| crystal | symmetry | system | theory | remark | result |
|---|---|---|---|---|---|
| hydroxylated anatase TiO₂(001) with 4.7 singly coordinated OH per nm², after adsorbing 4.7 HCl per nm² | - | lateral cell area of 1.28 nm² | r2SCAN+rVV10 | - | Q_Bader (mean, before modification) of surface O that ends up bonded to 1 added H -1.13 e; final-state mean Bader charge of surface oxygen bonded to 1 added H -1.23 e; initial mean bond distance to back-bonded Ti neighbors, intact bonds, for surface O that takes up 1 added H 1.809 Å; ⟨d(O–Ti)⟩ of the intact back bonds after modification for surface O bonded to 1 of the added H atoms 2.004 Å |
| an isolated pair of neutral Ni and In atoms | - | lowest electronic state found, head-on collision, by centre-of-mass energy | scalar-relativistic MP2 | not checked against measurements | closest-approach distance at 30 eV 1.342 Å; closest-approach distance at 100 eV 1.095 Å; closest-approach distance at 300 eV 0.852 Å |
| beta-ZrNiH | Cmcm | crystal structure from r2SCAN, cell edges a, c, b in order of increasing length | r2SCAN + Boltzmann transport with a constant relaxation time | this method missed its lab check on Hall coefficients for a constant mean free path; so anisotropic that a polycrystal's value can lie far from the mean | ordinary RH at 295 K (H ∥ a, low-field limit, negative if electron-like) -0.411 ×10⁻¹⁰ m³/C; ordinary Hall effect (OHE) coefficient in a weak b-axis magnetic field at 295 K (negative for electrons) 0.454 ×10⁻¹⁰ m³/C; normal Hall coefficient at 295 K in a weak magnetic field parallel to c (negative for n-type conduction) 2.37 ×10⁻¹⁰ m³/C; ordinary Hall effect (OHE) coefficient averaged over orientations at 295 K (weak field, negative for electrons) 0.806 ×10⁻¹⁰ m³/C |
| La,Y-codoped polar orthorhombic (Pca2_1) ZrO₂ with La on 3.12% and Y on 3.12% of the cation sites and compensating vacancies on 1.56% of the O sites | - | 0 GPa, Zr₃₀LaYO₆₃ quasirandom supercell, single configuration, single domain, 1-axis on the long axis, 3-axis on the polarization vector as defined from cubic fluorite | GGA-PBEsol | not checked against measurements | piezoelectric charge constant d33 -2.9 pm/V; piezoelectric charge constant d31 -1.5 pm/V; piezoelectric charge constant d32 -3.8 pm/V; piezoelectric charge constant d15 -2.9 pm/V; piezoelectric charge constant d24 9.3 pm/V; effective piezoelectric coefficient d33,f of a clamped film along c -4.66 pm/V |
| inward diffusion of O at the Al-terminated γ-TiAl(110) surface | - | indices of the four-atom cell, 1.5 O atoms/nm², from its most stable site on the surface to that up to 2.15 Å deep | RPBE + harmonic transition-state theory on rescaled rev-vdW-DF2 geometries and vibrations | not checked against measurements | base-10 logarithm of the rate constant in s⁻¹ at 200 °C -5.4; base-10 logarithm of the rate constant in s⁻¹ at 300 °C -2.2; base-10 logarithm of the rate constant in s⁻¹ at 400 °C 0.0 |
| a-SiO₂ (4.1 OH/nm²) | - | reaction O-H* + MoO2Cl2 → O-MoO2Cl* + HCl at a full inhibitor layer of butyl(dimethylamino)dimethylsilane (bound by SiMe2(nBu)(NMe2) + H* → SiC6H15* + C2H7N; 2.1 per nm²), less one molecule per cell,, surface cell area 1.45 nm², p = 10 Pa | transition-state theory on ωB97M-V//r2SCAN+rVV10 | not checked against measurements; one patch of a glass that a learned potential made; the slab has a lower form; with estimated vibrations | log10 of the net rate per site in s⁻¹ at 250 °C, for this reaction in the absence of competing ones -1.9; log10 of the net rate per site in s⁻¹ at 400 °C, for this reaction in the absence of competing ones -1.7; log10 of the net rate per site in s⁻¹ at 550 °C, for this reaction in the absence of competing ones -1.5 |
| isolated neutral Cd–Cd atom pair | - | lowest-energy state found, zero impact parameter, as a function of c.m. collision energy | scalar-relativistic PBE0 | not checked against measurements | closest-approach distance at 1000 eV 0.713 Å; closest-approach distance at 3000 eV 0.516 Å |
| rhombohedral Sb2Te3 | R-3m | Cu on Sb's site | HSE06 + a hydrogenic model with r2SCAN's band mass | an unsure finite-size correction; spin-orbit coupling matters here, and is left out; less sure for a partly filled d or f shell; this method missed its lab check | acceptor level (0/-1) above Ev 0.00 eV; acceptor level (0/-1) below Ec 0.43 eV; double acceptor level (-1/-2) above Ev 0.00 eV; double acceptor level (-1/-2) below Ec 0.43 eV |
| amorphous Ta2O5 with 4.7 OH per nm² | - | etch step *Ta + *OH + HF(g) → *Ta-F + H2O(g) (HF turning OH into H2O), at a site with one Ta that starts bonded to O at 1.88, O at 1.93, O at 1.98, O at 2.01, O at 2.02 and O at 2.14 Å, 1.27 nm² cell | HSE06-D3(BJ)//r2SCAN+rVV10 | not checked against measurements; one patch of a glass that a learned potential made; the surface is metastable, as it has a lower form | ΔE_ads prior to reaction (< 0 when bound) -0.84 eV; energy of reaction for infinitely separated reactants and products 0.49 eV; reaction energy from separated reactants to separated products at the most favorable site found -0.53 eV; ΔE (separated reactants → adsorbed products) -0.69 eV |
| R3m-phase InGaZnO₄ doped on the Ga site at Si/(Si + Ga) = 25 at.% (3.1×10²¹ Si atoms/cm³) | - | crystal with separate Ga and Zn layers, neutral dopants in a periodic supercell, undoped r2SCAN lattice parameters, without SOC | LAK on r2SCAN geometries | not checked against measurements | Fermi velocity relative to that of the undoped band, corrected for supercell zone folding 0.94; Bloch character of the unfolded band at the Fermi energy 90 %; contribution of silicon orbitals to the band on the Fermi surface (FS) 2.8 %; projection of the pristine host band onto the atom the dopant replaces, at the Fermi surface 4.5 % |
| NiHCl* → NiCl* + H* on Al/Ni-terminated NiAl(110) | - | - | harmonic transition-state theory on RPBE//rev-vdW-DF2 | - | log10 kf(200 °C) in s⁻¹ 10.4; log10 kf(300 °C) in s⁻¹ 10.9; log10 kf(400 °C) in s⁻¹ 11.3; base-10 logarithm of the per-site reverse rate constant in s⁻¹ at 300 °C and unit coverages 11.5 |
| amorphous Ga-Zn mixed oxide with a molar Ga-to-Zn ratio of 1:5 | - | O atom (bonded to 1 Ga and 2 Zn at 1.84 to 1.96 Å), quenched, defect-free, sample ID 1 | HSE06 on r2SCAN geometries | such values missed their lab check; a learned potential made the glass; the sign means little, as η is near 1 | ¹⁷O quadrupole coupling constant (C_Q) -4.13 MHz |
| gaseous BBrI | - | name: bromoiodoboron | CCSD(T)//ωB97X-D3(BJ) | not checked against measurements | vertical IP 8.02 eV; EA_adiab 1.85 eV; VDE (anion) 2.65 eV |
| a-Al₂O₃ (7.2 OH/nm²) | - | reaction [C4H11O3Si]* + Mo(CO)6 → [C4H11O3Si]Mo(CO)5* + CO at a full inhibitor layer of butyltrihydroxysilane (bound by Si(nBu)(OH)3 + OH* → SiC4H11O3* + H2O; 3.6 per nm²), less one molecule per cell,, lateral cell area: 1.11 nm² | r2SCAN+rVV10 | one patch of a glass that a learned potential made; the reference layer relaxed to a lower form; the slab has a lower form | transition-state Bader charge of the reacting O atom -1.49 e; transition-state Bader charge of the reacting Mo atom 1.43 e; transition-state Bader charge of the reacting C atom 1.17 e |
| Co(PF₃)₃ → Co(PF₃)₂ + PF₃ (gas phase) | - | - | ωB97M-V//ωB97X-D3(BJ) | not checked against measurements; the double hybrid and the other functionals disagree | bond cleavage energy at 0 K 1.43 eV |
| amorphous In-Ga-Zn oxide (In:Ga:Zn = 4:2:3) | - | O atom (bonded to 3 In and 1 Zn at 2.06 to 2.29 Å), defect-free, quenched sample 5 | r2SCAN with semicore states | such values missed their lab check; a learned potential made the glass; the sign means little, as η is near 1 | ¹⁷O quadrupole coupling constant (C_Q) -2.38 MHz |